Calculated properties

We ran DFT (PBEsol) on BeMg₃S₄ in P4̄3m (remark: doubtful) and found that its hole effective mass mh* harmonically averaged over directions is 0.707 m0.

We ran rev-vdW-DF2 on Ca₂Li₂HfSe₅ in C2/m and found that its hole effective mass mh* harmonically averaged over directions is 0.409 m0.

When Sr₂BaPbS₄ in P2/m is calculated with rev-vdW-DF2, the hole effective mass mh* harmonically averaged over directions is 0.793 m0.

We ran r²SCAN+D3(BJ) on chalcopyrite lithium gallium telluride in I4̄2d and found that its hole effective mass mh* harmonically averaged over directions is 0.374 m0.

We ran r2SCAN meta-GGA on BiSb₃O₂Se₄ in Cm and found that its hole effective mass mh* harmonically averaged over directions is 0.516 m0 and its maximum phonon frequency at Γ (simulation cell) is 496.1 cm⁻¹.

When K₂GaH₅ in P4/mmm is calculated with PBEsol+D3(BJ), the hole effective mass mh* harmonically averaged over directions is 0.591 m0, the G_Hill is 17.89 GPa, the Young's modulus E in the Hill approximation is 43.10 GPa, the elastic stiffness constant C11 is 48.48 GPa and the elastic stiffness constant C12 is 0.18 GPa.

When LaAlSeS in Pm is calculated with AM05 (remark: doubtful: the k-points may have missed a band edge, or a crossing of bands), the hole effective mass mh* harmonically averaged over directions is 0.464 m0.

We ran mBEEF on BaMgPH in P3m1 and found that its hole effective mass mh* harmonically averaged over directions is 0.721 m0.

When Lu₄SiGe₃O₁₄ in R3̄m is calculated with WC, the hole effective mass mh* harmonically averaged over directions is 1.516 m0.

We ran DFT (PBEsol) on NaBrCl₂ in P6₃/mmc (remark: doubtful) and found that its hole effective mass mh* harmonically averaged over directions is 2.145 m0.

We ran HSE06 hybrid DFT on Sr4Mg4Si3Ge in Pm and found that its hole effective mass mh* harmonically averaged over directions is 0.245 m0 and its mixing energy relative to SrMgSi and SrMgGe in the Pnma structure is 0.149 meV/atom.

We ran rVV10 on CdHgSb₄S₈ in C2/m and found that its hole effective mass mh* harmonically averaged over directions is 0.548 m0, its G_Hill is 11.23 GPa, its Young's modulus E in the Hill approximation is 30.25 GPa, its maximum phonon frequency at Γ (simulation cell) is 314.8 cm⁻¹, its mixing energy relative to HgSb₂S₄ and CdSb₂S₄ in the C2/m structure is 8.525 meV/atom and its νH is 0.346.

We ran r²SCAN+rVV10 on Mo3Te2SSe3 in Cm and found that its hole effective mass mh* harmonically averaged over directions is 1.107 m0, its maximum phonon frequency at Γ (simulation cell) is 392.5 cm⁻¹ and its mixing energy relative to MoSSe and MoTeSe in the Cm structure is -0.570 meV/atom.

We ran HSE06 hybrid DFT on In₂Ga₃AsSb₄ in Imm2 (remark: doubtful: the gap is so narrow that the bands may be inverted) and found that its hole effective mass mh* harmonically averaged over directions is 0.052 m0.

We ran vdW-DF3-opt2 on La₂Ti₂O₇ (lanthanum dititanate) in C2/m (remark: doubtful) and found that its hole effective mass mh* harmonically averaged over directions is 1.572 m0.

When In2Al3As3Sb2 in Imm2 is calculated with DFT (PBEsol), the hole effective mass mh* harmonically averaged over directions is 0.102 m0, the G_Hill is 28.97 GPa, the Young's modulus E in the Hill approximation is 74.45 GPa, the νH is 0.285 and the HV (empirical estimate) is 4.374 GPa.

When Cs₃RbNa₂P₂ in P3m1 is calculated with r2SCAN meta-GGA, the hole effective mass mh* harmonically averaged over directions is 2.459 m0, the maximum phonon frequency at Γ (simulation cell) is 173.3 cm⁻¹ and the mixing energy relative to Rb₂NaP and Cs₂NaP in the P63/mmc structure is 3.712 meV/atom.

We ran MVS on PSCl in P3m1 and found that its hole effective mass mh* harmonically averaged over directions is 0.933 m0.

We ran r2SCAN meta-GGA on TlCdRhCl6 in P312 (remark: doubtful: two programs disagree under PBEsol) and found that its hole effective mass mh* harmonically averaged over directions is 4.156 m0.

When ScInAl₂O₆ in P3̄m1 is calculated with rMS-RPBEl, the hole effective mass mh* harmonically averaged over directions is 1.602 m0.

When MgAl₂Se₄ in P4̄2m is calculated with rev-vdW-DF2 (remark: doubtful), the hole effective mass mh* harmonically averaged over directions is 0.880 m0.

When MgPb₃Se₃Te in R3m is calculated with r2SCAN meta-GGA, the hole effective mass mh* harmonically averaged over directions is 0.568 m0.

We ran HSE06 hybrid DFT on Cd₂HgS₂Te in P3m1 (remark: doubtful: the gap is so narrow that the bands may be inverted) and found that its hole effective mass mh* harmonically averaged over directions is 0.161 m0.

We ran DFT (PBEsol) on AsTeF in P6₃mc and found that its hole effective mass mh* harmonically averaged over directions is 0.647 m0.